DFT results

PF3 on Si-terminated MnP-type RhSi(011) (cell axes b < a < c) pre-covered with 15.2 Si/nm², 1.58 nm² surface supercell; RPBE//rev-vdW-DF2 (remark: the same calculation in rev-vdW-DF2 missed its lab check on clean surfaces; it binds differently on the clean surface); ΔE_ads relative to the clean surface (positive = weaker adsorption) 0.76 eV
elementary step SiH3CH3* → SiH2CH3* + H* on RuSi(110) (CsCl structure, Ru/Si termination) precovered with 7.2 Cl nm⁻², 0.97 nm² surface supercell; harmonic transition-state theory on RPBE//rev-vdW-DF2 (remark: the layer rearranges into a higher form than its reference, and a lower one may exist; the surface itself rearranges; the reactant is unbound in this method, so this means little); base-10 logarithm of the forward reaction rate constant in s⁻¹ at 200 °C 8.7; base-10 logarithm of the forward reaction rate constant in s⁻¹ at 300 °C 9.5; base-10 logarithm of the forward reaction rate constant in s⁻¹ at 400 °C 10.1
diamond-cubic Ge, (As_Ge + Bi_Ge) complex, ground-state configuration in each charge state; r2SCAN (remark: the pair may not be bound); charge-state transition level (+2/0) referenced to the VBM 0.11 eV; ∂(ε(+2/0) − E_VBM)/∂P -14 meV/GPa; d(EC − ET)/dp, +2/0 level 60 meV/GPa
cubic Sc2O3 (Ia-3, No. 206), Sr_Sc, site 8a, first coordination shell 6 × O, average site–O distance 2.12 Å; r2SCAN with HSE06 band edges + a polaron self-interaction correction (remark: a lower state may be missing; a charge may not be stable; this method missed its lab check on levels); ZPL energy for electron capture by the 0 charge state 4.71 eV; relaxation energy for electron capture in charge state 0 1.19 eV; ⟨ħω⟩ (e⁻ capture, initial q = 0) 62 meV; lower bound on the Huang–Rhys factor S for electron capture in charge state 0 19.3; classical energy barrier to non-radiative electron capture by the defect in charge state 0 2.61 eV; photoluminescence linewidth at 300 K for recombination of a conduction-band electron with the defect in charge state 0 0.70 eV
hydroxylated monoclinic HfO2 (001) facet with 7.6 μ-OH groups per nm², O atom (bonded to C) of intact adsorbed CO, adsorbed at a surface density of 0.95 × 10¹⁴ per cm²; HSE06 ΔSCF on r2SCAN+rVV10 geometries (remark: its lab check passed, but had no case like this; less sure, as electrons probably drifted into a level that the hole pulls down); EB(O 1s) (adsorbate-free surface E_vac = 0, calibrated to one experimental line) 540.77 eV; O 1s binding energy shift relative to the substrate peak 5.45 eV
OsSi (Pm-3m, No. 221), suspended (111)-oriented film, 1.1 nm in thickness,, conduction along [10-1] at 300 K, 13 layers of atoms, each face ending in silicon; PBEsol on rescaled r2SCAN geometries (remark: not checked against measurements); width-normalised ballistic conductance for a chemical potential shift of -0.2 eV 9.19 G₀/nm; width-normalised ballistic conductance for a chemical potential shift of -0.1 eV 9.72 G₀/nm; width-normalised ballistic conductance for a chemical potential shift of +0.1 eV 7.33 G₀/nm; width-normalised ballistic conductance for a chemical potential shift of +0.2 eV 6.33 G₀/nm
a-Ga-Zn-O (cation ratio Ga:Zn = 1:2), O atom (neighbours Ga at 1.84 Å (which has 5 O), Ga at 1.93 Å (6 O), Zn at 2.05 Å (4 O), Zn at 2.11 Å (4 O)), pristine, quenched model 5, 1 eV broadening, energies calibrated against the measured ZnO peak; LAK with a full core hole on r2SCAN geometries (remark: such values missed their lab check; a learned potential made the glass); O K-edge absorption onset at a cross section of 0.25 Mb 532.40 eV; O K-edge XAS centroid (528–548 eV) 539.34 eV; position of the 1st of 4 absorption peaks at the O K edge 534.6 eV; O K-edge absorption peak energy (2nd of 4 peaks) 539.3 eV; E_peak (O K-edge absorption, peak 3 of 4) 542.2 eV; energy position of peak 4 of 4 in the O K-edge X-ray absorption near-edge structure 546.0 eV
hydrogen interstitial close to the amorphous HfO2/amorphous In2O3 interface, distance to interface 1 = 0.6 Å, in a-In2O3, CN(O) = 1 at q = +1, CN(Hf) = 2 and CN(In) = 1 at q = -1, EF - E_VBM(a-In2O3) = 0, μ referenced to H2 molecules; r2SCAN (remark: one site in one model; not checked against measurements); defect formation energy in charge state 0 2.28 eV; defect formation energy in charge state -1 2.84 eV
amorphous In-Ga-Zn-O (In:Ga:Zn = 1:2:1), O atom (bonded to 2 In, 1 Ga and 1 Zn at 1.85 to 2.39 Å), defect-free, melt-quenched sample 5; r2SCAN (remark: such values missed their lab check; a learned potential made the glass); ¹⁷O quadrupole coupling C_Q (eQV_zz/h) 4.00 MHz; electric-field-gradient (EFG) asymmetry η 0.76
gas-phase ion-pair formation e⁻ + GaMe3(py) → GaMe2(py)⁺ + CH3⁻ + e⁻, py: pyridine; B2GP-PLYP-D3(BJ)//ωB97X-D3(BJ) (remark: not checked against measurements); thermochemical threshold at 0 K 7.78 eV
fluorine-passivated wurtzite ZnO(10-10) with 11.9 fluorine atoms per nm², ligand transfer F* + SiCl(CH3)3 → Cl* + SiF(CH3)3, which hands Cl to a top Zn atom (originally bonded to 4 F and 1 O), surface unit cell of 1.34 nm²; HSE06-D3(BJ)//r2SCAN+rVV10 (remark: not checked against measurements; the surface is metastable, as it has a lower form); energy of the lowest-energy bound state located relative to the separated reactants -1.76 eV; reaction energy from the deepest bound state found to the separated products 0.81 eV
ordered Hf0.5Zr0.5O2 (Pc, No. 7), (Mg_Hf + H_i) complex, M_tot = 0 μ_B at q = +1, M_tot = 1 μ_B at q = 0; HISS (remark: one charge is never the lowest (negative U); this method missed its lab check); charge-state transition level (+1/0) referenced to the VBM 2.18 eV; donor ionization energy (+1/0) 4.31 eV
the reaction CH3C(CH2)(CH3)N* → CH3C(CH2)CH3* + N* on Mo(110) precovered with 23.2 B per nm², 1.12 nm² cell; r2SCAN+rVV10//rev-vdW-DF2 (remark: the same calculation in rev-vdW-DF2 missed its lab check on clean surfaces' barriers); ETS − EIS, with the adsorbed reactant as initial state 1.20 eV; ETS − E(separately adsorbed products) 1.48 eV; ΔΔE_TS (covered − clean, each vs. gas phase) 1.17 eV
monoclinic ZrO2 (P2_1/c, No. 14), Tc_Zr, M_tot = 1 μ_B at q = -4, M_tot = 0 μ_B at q = -5; HSE06 (remark: one charge is never the lowest (negative U); the host also self-traps holes; such values missed their lab check); emission bandwidth at 0 K for hole capture by a center of charge -5 0.49 eV
cubic Y2O3 (Ia-3, No. 206), (F_O + Zr_Y) complex, charge +1, spin 1/2, on the Y site with 6 O at a mean 2.28 Å, about C1 symmetry, nucleus: Y with 6 O at 2.24 to 2.33 Å, 3.62 Å from the atom with the most spin; r2SCAN on HSE06 geometries (remark: hardly checked against measurements for such a metal; the isotropic part lacks core polarization); ⁸⁹Y Fermi contact coupling a_iso -0.56 MHz; ⁸⁹Y dipolar hyperfine coupling constant T (A∥ = A_iso + 2T) -1.59 MHz
cubic BAs (F-43m, No. 216), Cr_B, ground-state configuration in each charge state; r2SCAN (remark: not checked against measurements); lowest eigenvalue of the elastic dipole tensor in charge state 0 (positive for lattice expansion) 9.4 eV; second-largest principal component of the elastic dipole tensor for charge state 0 (positive if the defect expands the lattice) 10.4 eV; largest principal value of the elastic dipole tensor in charge state 0 (positive for lattice expansion) 22.0 eV
H-decorated O vacancy near the interface of amorphous Al2O3 on amorphous SiO2, at a depth of 2.1 Å in amorphous Al2O3 from interface 1; r2SCAN (remark: one site in one model; an unsure charge correction; a lower structure may be missing; the passivant doesn't stay bonded at the defect; its depth differs with its charge; not checked against measurements); H binding energy at fixed charge state q = +2 (free-atom reference, positive = bound) 0.50 eV; energy released on binding a free H atom, with the Fermi level at the valence-band maximum of amorphous Al2O3 3.16 eV
anatase (TiO2), (Mg_Ti + H_i) complex, charge 0, spin 1/2, about Cs symmetry, nucleus: Mg with 6 O at 2.04 to 2.18 Å, part of the defect, 2.18 Å from the atom with the most spin; DD-PBE0 on HSE06 geometries (remark: this charge is never the stable one); CQ(²⁵Mg) 4.66 MHz; spin-up minus spin-down electron count in the atom's Voronoi cell -0.001 electrons
a-InGaZnO4 (6.9 OH/nm²), band of the skeletal bend at OH bonded to Ga and In (mixed with the skeletal bend at C bonded to three C and N; In-O stretch of OH bonded to Ga and In; one mode per cell) at the reacting site before the step O-H* + O-SiH2(NHtBu)* → (O)2SiH2* + tBuNH2 (earlier: SiH2(NHtBu)2 binds at O-H and loses NHtBu as tBuNH2), 1.2 nm² supercell; r2SCAN+rVV10 (remark: one small patch, and a learned potential made the glass; less sure, as it couples to atoms that were held); participation of the named motion in the band 23 %
borosilicate glass (BSG) with 4 B atoms per 15 Si atoms (Si30B8O72 cell), reaction Si-O + HCl → Si-Cl + H-O of one molecule with one Si-O bond, attack at the Si of one SiO4 unit, 1.62 Å bond taken as typical, leaving O shared by 2 Si with a bridging angle of 151°; transition-state theory on r2SCAN+rVV10 (remark: not checked against measurements; the glass is a bond-switching model; rough, as the saddle's unstable mode wasn't resolved; no tunnelling or back reaction); log10(A/s⁻¹) at 25 °C (ZPE term included in A) 10.8; log10 rate coefficient (s⁻¹, molecule already at the bond, 400 °C) -3.9; log10(r/s⁻¹) for the per-bond rate r at 400 °C and an equilibrium gas pressure of 1 bar -7.2; log10(A/s⁻¹) at 400 °C (ZPE term included in A) 10.9; log10 rate coefficient (s⁻¹, molecule already at the bond, 900 °C) 2.4; log10(r/s⁻¹) for the per-bond rate r at 900 °C and an equilibrium gas pressure of 1 bar -2.0
Cl/NH-terminated β-Si3N4(0001) (6.0 Cl/nm², 6.0 NH/nm²), etch step (*N)2(*NH)SiCl + HF(g) + NH3(g) → (*N)2SiClF + *NH2 + NH3(g) (HF breaking the Si-N back bond (to *NH), with NH3 as the proton's relay), 1.50 nm² supercell; rev-vdW-DF2//r2SCAN+rVV10 (remark: r2SCAN+rVV10 missed its lab check on barriers; other bonds change too; the path runs on past a lower adduct; the saddle may be that of another motion); ETS − E_intermediate 2.54 eV; E(TS) − E(separated reactants) 1.08 eV; reverse energy barrier ΔE‡ relative to an intermediate 1.40 eV; max(E_later − E_earlier) over all pairs of states on the reaction pathway, desorption included 2.70 eV
rhombohedral Bi2Se3 (R-3m), Si on Se's site, on the 6c site with 3 Bi neighbours at a mean 2.85 Å; r2SCAN+rVV10; Bader charge on Si for defect charge state q = +4 1.14 e; Bader charge on Si for defect charge state q = 0 0.20 e; Bader charge on Si for defect charge state q = -2 -0.16 e
product complex (PC) for the ligand exchange SnCl2(g) + Al(C2H5)3(g) → Sn(C2H5)Cl(g) + Al(C2H5)2Cl(g), singlet state; ωB97X-D3(BJ); S_rel (298 K, 1 bar, separated reactants as zero) -177.2 J/(mol K); Cl···Al separation in the additional bonding contact between the reactants 2.30 Å; Mayer bond order for the additional inter-reactant Cl-Al bond 0.63; Hirshfeld partial charge summed over the first reactant's atoms 0.10 e
N on Si's site with added H near the interface of pseudomorphic Si0.75Ge0.25 on Si(001), 7.2 Å deep in Si, measured from interface 1; r2SCAN (remark: one site in one model; not checked against measurements); defect passivation energy with a reservoir of H2 molecules and a mid-gap Fermi level in Si0.75Ge0.25 (negative for an exothermic reaction) -0.58 eV
BaF2(111) slab, reaction Ba(C2H5)2* → Ba vacancy + Ba(C2H5)2(g) at a top Ba atom (originally bonded to 7 F), surface unit cell of 1.48 nm²; RPBE//r2SCAN+rVV10 (remark: not checked against measurements); desorption energy (E_des) of the etch product 3.14 eV
freestanding (-111)-oriented monoclinic Hf0.5Zr0.5O2 (P21/c) thin film with a thickness of 6 cation layers, Hf and Zr in alternate planes, bare, doped with 2 In for Hf and 1 O vacancy per 44 Å² cell, dopants in the middle layers; r2SCAN+rVV10 (remark: not checked against measurements; the k-mesh can miss a band edge); ionization energy (IE) on the side with the higher vacuum energy 6.87 eV; ionization energy (IE) on the side with the lower vacuum energy 6.75 eV; χ (face with higher E_vac) 3.62 eV; depth of the conduction band minimum below the lower of the two surface vacuum levels 3.51 eV; computed VBM–CBM gap (counting any surface states) 3.25 eV
a-Ga-Zn-O (cation ratio Ga:Zn = 1:5), O atom (bonded to 1 Ga and 3 Zn; 3.32 Å from the defect) at interstitial H (charge -1; as a hydroxyl; nearest metals Zn at 2.2 Å, Zn at 2.3 Å, Zn at 2.3 Å, Zn at 2.4 Å and Zn at 2.5 Å); HSE06 on r2SCAN geometries (remark: such values missed their lab check; a learned potential made the glass; it may ionize in a larger cell; metals trap two of the electrons, and in HSE06 such forms are almost never as stable as charge +1); ¹⁷O quadrupole coupling C_Q (eQV_zz/h) 3.38 MHz
zinc-blende InP (F-43m, No. 216), (S_P + V_In) complex, ground-state configuration in each charge state; HSE06 (remark: the spin is unsure); defect relaxation volume for q = 0 -5.8 Å3; (dE_f/dε_∥)_min over orientations, (001) biaxial strain, tension positive, q = 0 10 meV/%; (dE_f/dε_∥)_max over orientations, (001) biaxial strain, tension positive, q = 0 30 meV/%; minimum ∂E_form/∂ε over orientations, uniaxial tension along [110] with lateral relaxation, charge state 0 -13 meV/%; rate of change of the formation energy with uniaxial-stress tensile strain along [110], q = 0, highest value over orientations 29 meV/%
clean GaN(000-1)-(2×2) with Ga adatoms, neutral Sc atom on Ga's site, surface cell area 1.05 nm²; HSE06-D3(BJ)//r2SCAN+rVV10 (remark: r2SCAN+rVV10 missed its lab check); energy of segregation from the sixth atomic layer into an adatom's place, negative when favourable -1.57 eV; segregation energy from the sixth atomic layer to the second atomic layer, negative if favourable -1.33 eV; energy of the atom in the fourth layer relative to the sixth layer -0.04 eV
reaction Rh(EtCp)(cod)* + O* → Rh(cod)* + cyclo[C(CH2CH3)CH(O)CHCHCH]* on Rh(100), cod: 1,5-cyclooctadiene; r2SCAN+rVV10//rev-vdW-DF2 (remark: the same calculation in rev-vdW-DF2 missed its lab check; an adsorbed state has a lower form, perhaps behind a barrier; only an estimate, as no saddle converged); activation energy Ea (reference: reactants adsorbed separately) 0.71 eV
Al2O3/In0.5Ga0.5As(110), As atom (bonded to 1 Si at 2.42 Å, 1 Ga at 2.48 Å and 1 In at 2.67 Å; bonded to the added Si; 0.5 Å into the In0.5Ga0.5As from the interface) at a Ga dangling bond (backed by three As) with Si in place of the Ga (charge +1; spin moment 1 μB; 1.0 Å into the In0.5Ga0.5As from the interface) in a stack; HSE06 (remark: one small model of the interface; the alloy is an ordered stand-in); ground-state intrinsic atomic orbital (IAO) charge on the arsenic atom -0.22 e
a Si vacancy near the interface of Si3N4 on Si(001), 3.8 Å into the Si from interface 1, at a site bonded to 4 Si; TASK (remark: one site in one model; one charge is only metastable; the defect moves or rebonds away from this site; includes a wider rearrangement of the stack; the carrier is trapped on other atoms nearby; not converged with the cell's size; the same calculation in HSE06 missed its lab check); E(+2/0) − EV, with EV of Si -0.08 eV